isolated Ir adatom on Zn(0001)
functional: RPBE
remark: the same calculation in r2SCAN+rVV10 missed its lab check on metal adatoms; the adatom is metastable, as it's lower once it enters or rearranges the surface; the adatom is partly embedded, or the surface buckles under it
adatom binding energy relative to the free atom (negative = bound): -4.838 eV

bixbyite In2O3, molybdenum replacing indium adjacent to a vacancy on the indium sublattice (MoIn–VIn), In sites: CN = 6 to O, d_avg = 2.19 Å, and CN = 6 to O, d_avg = 2.19 Å, M = 1 μB (q = +3), 0 μB (q = +2)
functional: DD-r2SCAN
remark: one charge is never the lowest (negative U); such values missed their lab check
relaxation energy in charge state +3, from the equilibrium geometry of charge state +2: 1.50 eV
Huang–Rhys factor for lattice relaxation after the charge-state change +2 → +3, evaluated in charge state +3: 43
effective mode energy in charge state +3, one-dimensional +3/+2 configuration coordinate: 32 meV
relaxation energy in charge state +2, from the equilibrium geometry of charge state +3: 1.51 eV
Huang–Rhys factor for lattice relaxation after the charge-state change +3 → +2, evaluated in charge state +2: 45
effective mode energy in charge state +2, one-dimensional +3/+2 configuration coordinate: 31 meV

bare rutile GeO2(110), ordered monolayer of the phosphonic acid C8H19O3P (R-PO(OH)2 → RPO3H* + H*, R = octyl, H* on a surface anion)
functional: rev-vdW-DF2
remark: not checked against measurements; sensitive to the slab's thickness; a small difference, which magnifies errors; at one density or more, a proton has passed between the heads, so the equation gives their average form
incremental reaction energy per added molecule (2.80 → 3.74 nm⁻², negative if exothermic): -1.7 eV

aqueous-phase hydrolysis of the Si-O linkage by H3O⁺ in the Si(CH3)(OH)2-OH cluster representing a low-κ organosilicate dielectric, 3 additional explicit water molecules, 1 M etchant, associative mechanism
functional: PBE0-D3(BJ)/SMD//B3LYP-D4
remark: this method missed its lab check; in ωB97M-V/SMD it lies below a neighboring minimum, so is no barrier from that side; probably too high, as the hydronium must stay beside the bond
free energy of TS1 (Si–O formation with H transfer) relative to the isolated reactants at 25 °C: 72.4 kJ mol⁻¹
relative Gibbs energy of TS2 (Si-O cleavage and H transfer, 25 °C, separated reactants = 0): 69.3 kJ mol⁻¹

Ge(111), with one H on each top Ge atom, etch step (*Ge)GeBr3 + HCl(g) → *GeH + GeBr3Cl(g) (HCl breaking the last Ge-Ge back bond), 1.25 nm² cell
functional: rev-vdW-DF2//r2SCAN+rVV10
remark: not checked against measurements
energy of adsorption before reaction (negative = favourable): -0.25 eV
ΔE (separated reactants → separated products): 0.54 eV
reaction energy from separated reactants to adsorbed products: 0.18 eV
E_des of the gaseous product: 0.36 eV

WSSe/WSSe bilayer whose lower layer has its S side up and upper layer its S side down (Se-W-S then S-W-Se from the bottom), sliding from AbA BcB to AbA CaC, biaxially strained by +4%, stacking written from the bottom layer up, anion sites capitalized
functional: HSE06-D3(BJ) on r2SCAN+rVV10 geometries
remark: not checked against measurements
change in electrostatic potential difference across the slab (vacuum above minus vacuum below): 134.3 mV
switchable 2D sheet polarization (half the size of the change in dipole per area normal to the plane): 0.595 pC/m

SiO2 (amorphous, surface OH: 4.1 nm⁻²), band of the O-H stretch of hydrogen-bonded OH bonded to Si (one mode per cell) at the reacting site before the step O-H* + O-HfI3* → (O)2HfI2* + HI (earlier: HfI4 binds at O-H and loses I as HI), 1.5 nm² surface cell
functional: r2SCAN+rVV10
remark: not checked against measurements; one small patch, and a learned potential made the glass
IR band intensity per simulation cell (electric field along the surface normal): 25 km/mol

surface reaction CH3CH2I_ads → C2H5_ads + I_ads on Ru(0001) with 5.9 × 10¹⁴ cm⁻² of preadsorbed Cl, supercell area of 1.02 nm²
functional: r2SCAN+rVV10//rev-vdW-DF2
remark: the same calculation in rev-vdW-DF2 missed its lab check on clean surfaces' barriers; any barrier to entering the layer is left out
apparent activation energy relative to the gas-phase reactant: -0.24 eV

β-Si3N4(0001) covered with NH2 (6.0 nm⁻²) and NH (6.0 nm⁻²), band of the N-H stretch of NH bonded to Hf and Si (one mode per cell) at the reacting site after the step N-H* + N-HfCl3* → (N)2HfCl2* + HCl (earlier: HfCl4 binds at N-H and loses Cl as HCl), 1.5 nm² surface cell
functional: GGA-PBEsol
remark: another conformer than in r2SCAN+rVV10; the product may have lower forms
bond length averaged over the stretching bonds: 1.030 Å

Sn on Ga's site near the interface of amorphous Al2O3 on amorphous InGa3Zn2O8, 0.7 Å into the amorphous InGa3Zn2O8 from interface 1, at a site bonded to 4 O
functional: TASK
remark: one site in one model; a metastable level in HSE06; the glass itself may hold the carrier; includes a wider rearrangement of the stack; not converged with the cell's size; the same calculation in HSE06 missed its lab check
(0/-1) charge transition level above the VBM of amorphous InGa3Zn2O8: 1.88 eV

carbon-doped InP (F-43m) with a dopant concentration of 3.1×10²⁰ atoms/cm³ (1.56% of the indium replaced), periodic array of neutral dopants, undoped r2SCAN+rVV10 lattice, site symmetry 3m, no SOC
functional: r²SCAN
remark: not checked against measurements; another form is close in energy, and other methods may prefer it
calculated mean energy of the in-gap dopant band (majority spin, VBM = 0): 0.28 eV
calculated lowest energy of the dopant-induced majority-spin band in the gap, referenced to the top of the valence band: 0.21 eV
calculated energy above Ev of the top of the majority-spin impurity band in the band gap: 0.31 eV
majority-spin in-gap impurity band (IB) filling factor: 100 %
C contribution to the majority-spin impurity band in the band gap: 25 %
total projected weight on C's neighbors of the in-gap impurity states in the majority spin channel: 19 %

SiH2Cl2 adsorbed on fluorinated MgO(111) with 13.1 bridging F per nm², molecular adsorption, coverage 1.09 nm⁻²
functional: r2SCAN+rVV10
surface deformation energy: 0.00 eV
adsorbate deformation energy: 0.00 eV
ΔE_int of the deformed adsorbate and slab: -0.28 eV
Ec^nl contribution to E_ads: -0.20 eV
adsorption-induced change in zero-point energy: 0.01 eV
highest-frequency harmonic mode of the adsorbate: 2281 cm⁻¹

amorphous In-Ga-Zn oxide (In:Ga:Zn = 2:1:3), metal atom (of those within 4 Å) whose 1s level changes most at interstitial H (charge +1)
functional: LAK ΔSCF on r2SCAN geometries
remark: not checked against measurements; a learned potential made the glass; without the cell's charged background, about 0.2 eV higher per unit of positive charge; some sites include a lasting rearrangement of the glass
In 3d ⟨ΔEb⟩ over the 6 sites with bonds to 5 O (zero at the mean In binding energy of the film without defects): 0.29 eV
In 3d ⟨ΔEb⟩ over the 5 sites with bonds to 6 O (zero at the mean In binding energy of the film without defects): 0.04 eV

cubic Y2O3, germanium replacing yttrium (GeY), 6-coordinate Y site, mean Y–O bond length 2.28 Å, spin-only moments 0 μB (charge +1) and 1 μB (charge 0)
functional: DD-r2SCAN
remark: one charge is never the lowest (negative U); the carrier changes its orbital on the way; one vibration describes it poorly; from an extrapolated curve; such barriers missed their lab check, and real ones can be far lower
classical barrier for electron capture at charge state +1 (configuration-coordinate diagram): 0.02 eV
Marcus barrier for electron capture in charge state +1: 0.04 eV

NbP in I41md, free-standing 1.09 nm thick (112) film, 10 atomic layers, unlike faces with the top one Nb-terminated, with 3.4 H atoms/nm² adsorbed in an ordered layer on the top face
functional: r²SCAN
remark: not checked against measurements; magnetic here, unlike the bulk, perhaps spuriously
surface binding energy per adsorbed H atom with respect to ½ H2 (negative if favourable, not ZPE-corrected): -0.89 eV

amorphous In-Zn oxide (In:Zn = 5:1), O atom (neighbours Zn at 1.92 Å (which has 4 O), In at 2.12 Å (5 O), In at 2.20 Å (6 O)), defect-free, quenched sample 3, 1 eV broadening, energy scale calibrated to ZnO's measured peak
functional: r2SCAN with a full core hole
remark: not checked against measurements; a learned potential made the glass
oxygen K-edge photoabsorption cross section at peak 1 of 2: 0.82 Mb
O K-edge XAS intensity at the top of peak 2 of 2 (as a cross section): 0.70 Mb

reaction Al(CH3)I2* → AlI2* + CH3* on Al/Cu-terminated η2-CuAl(001) (axes b < c < a)
functional: rev-vdW-DF2
remark: this method missed its lab check
ETS − EIS, with the adsorbed reactant as initial state: 0.61 eV
apparent activation energy relative to the gas-phase reactant: -1.67 eV

Co substituting for Cu at the Σ5 (310)[001] symmetric tilt grain boundary in θ-CuAl2, with 1.1 solute atoms per square nanometre
functional: r2SCAN + Landauer transport
remark: this method missed its lab check on pure metals' clean boundaries; may include another fault beside the boundary; may not be converged
solute-induced increase in specific grain boundary resistance: 0.046 fΩ m²
RA: 0.548 fΩ m²
average probability of electron reflection: 33.7 %
area-normalized Landauer conductance: 0.6143 ×10¹⁵ S/m²

wurtzite AlN in P6_3mc, hexagonal, carbon replacing nitrogen adjacent to magnesium replacing aluminum (CN–MgAl), -1 charge state, S = 1/2, near-C3v symmetry
functional: PBEsol on HSE06 geometries
total spin population on the Al atoms: 0.06 electrons
total spin population on the C atoms: 0.61 electrons
total spin population on the Mg atoms: 0.07 electrons
total spin population on the N atoms: 0.25 electrons

monoclinic HfO2 in P2_1/c, monoclinic, vacancy on the hafnium sublattice adjacent to interstitial hydrogen (V_Hf–H_i), μ_tot(q = -2) = 1 μB, μ_tot(q = -3) = 0 μB
functional: r²SCAN
remark: one charge is never the lowest (negative U); from an extrapolated curve; such values missed their lab check
relaxation energy in charge state -2, from the equilibrium geometry of charge state -3: 0.93 eV
Huang–Rhys factor for lattice relaxation after the charge-state change -3 → -2, evaluated in charge state -2: 25

Ni3Al in Pm-3m, Cl migration by the interstitial mechanism, under 1 bar of Cl2, as if the solution stayed dilute and no compound formed
functional: RPBE + harmonic transition-state theory on rescaled r2SCAN geometries and vibrations
remark: not checked against measurements; run without spin, though r2SCAN would give the crystal moments; the small cell strains the interstitial, raising its energy; the small cell strains the saddle, raising its energy
log10 permeability in atoms/(m·s) at 100 °C: -51.6
log10 permeability in atoms/(m·s) at 400 °C: -20.5
log10 permeability in atoms/(m·s) at 800 °C: -6.1

S diffusion along the coincidence interface of Cu(001) with TiN(001), matched at 13:9 surface cells, rotated by 33.7°, TiN strained by 1.5% and 1.5%
functional: r²SCAN
remark: this method missed its lab check; an idealized interface
total activation energy for diffusion along [110]: 0.91 eV
total activation energy for diffusion along [-110]: 0.91 eV
activation energy in the easiest direction minus the bulk value: -0.56 eV
Qgb,min − Q_bulk + E_seg: -2.06 eV

amorphous InGaZnO_x (In/Ga/Zn molar ratio 3/1/2), In atom (bonded to 6 O; 3.99 Å from the defect) at interstitial H (charge -1; as H on metal; nearest metals Zn at 1.6 Å, Zn at 1.8 Å, Zn at 3.0 Å, Zn at 3.6 Å and Ga at 3.7 Å)
functional: LAK on r2SCAN geometries
remark: such values missed their lab check, which had only other elements; a learned potential made the glass; usually not the lowest form at this charge; includes a lasting rearrangement of the glass
nuclear quadrupole interaction constant C_Q(¹¹⁵In): -313 MHz

the reaction acac* → CH3C(O)CHC(CH2)O* + H* on Al-terminated Ni2Al3(10-11), acac: acetylacetonate
functional: harmonic transition-state theory on r2SCAN+rVV10//rev-vdW-DF2
remark: the same calculation in rev-vdW-DF2 missed its lab check on barriers
log10(k1/s⁻¹), forward step, T = 200 °C: 4.3
log10(k1/s⁻¹), forward step, T = 300 °C: 5.7
log10(k1/s⁻¹), forward step, T = 400 °C: 6.7
log10 of the reverse reaction rate per site in s⁻¹ at unit coverages and 300 °C: -1.2

the reaction Ni(EtCp)2(g) + 1/3 Si3H8(g) → NiSi(s) + 2 cyclo[C(CHCH3)CHCHCHCH](g) + 7/3 H2(g)
functional: ωB97M-V with measured sublimation enthalpies and rev-vdW-DF2's formation energy of the solid
remark: this method missed its lab check
ΔrH(298 K): 0.29 eV

In segregated at the Σ7 (321)[-111] symmetric tilt grain boundary in fcc Cu, A = 0.96 nm² per solute
functional: RPBE
remark: the same calculation in r2SCAN missed its lab check
impurity segregation energy from substitutional solution in bulk copper, energetically most favourable site (negative if bound): -0.66 eV

TiO2 in P42/mnm, cleavage on the (111) plane, rutile-type structure, a corrugated cut whose sides interlock by 0.24 Å, with O outermost on both sides
functional: r²SCAN
remark: not checked against measurements; may depend on the slab's thickness; the clean faces are a reconstruction, which may need heat to form
relaxed work of separation W_sep in the 1×1 surface cell (both surfaces combined): 2.56 J/m²

GaN(10-10), with one NH2 on each top Ga and one H on each top N, reaction N-H* + WF6 → N-WF5* + HF (first ligand exchange), 0.99 nm² cell
functional: r2SCAN+rVV10
E_HOMO (slab, vs. vacuum, before reaction): -5.08 eV
position of the initial slab's lowest empty electronic state relative to E_vac: -2.52 eV

gaseous Zr(NMe2)3(O2CH), name: tris(dimethylamido)(formato)zirconium
functional: r2SCAN-D4//ωB97X-D3(BJ)
remark: not checked against measurements; the ion is at best metastable
electron affinity (adiabatic): -0.14 eV
VDE of the anion: 0.28 eV

amorphous InGaZnO_x (In/Ga/Zn molar ratio 2/1/1), In atom (neighbours O at 2.12, 2.18, 2.21 and 2.31 Å; H at 1.74 Å; nearest metal Ga at 3.02 Å; 1.74 Å from the defect) at an O vacancy with one H 2.1 Å away (charge -1; as H on metal; the missing O was bonded to 2 In and 1 Ga; the metals nearest to the vacant site are Ga at 1.5 Å, In at 1.7 Å, In at 2.3 Å, Ga at 3.8 Å and In at 3.9 Å)
functional: HSE06 ΔSCF on r2SCAN geometries
remark: not checked against measurements; a learned potential made the glass; metals trap two of the electrons, and in HSE06 such forms are almost never as stable as charge +1; without the cell's charged background, about 0.2 eV higher per unit of positive charge
In 3d chemical shift in binding energy, referenced to the average of all In sites in the defect-free film: 0.02 eV

amorphous InGaZnO_x (In/Ga/Zn molar ratio 1/2/1), Zn atom (bonded to 4 O at 1.90 to 2.04 Å), defect-free, melt-quenched sample 6
functional: r2SCAN with semicore states
remark: such values missed their lab check; a learned potential made the glass
⁶⁷Zn NMR quadrupolar coupling parameter C_Q: 25.6 MHz

aqueous cleavage of the Ge-Ge bond of GeH-Ge at a corner of a ten-atom cage cut from germanium and capped with H, as on a (111) face (a cluster model of germanium) by water, neat H₂O, direct path not via an adduct, 3 added explicit H₂O
functional: r2SCAN-D4/SMD//B3LYP-D4
remark: this method missed its lab check; no saddle was found, so a constrained structure stands in for it
Gibbs energy at 25 °C of transition state 1 (Ge–O formation with Ge–Ge scission) with respect to the infinitely separated reactants: 164.2 kJ mol⁻¹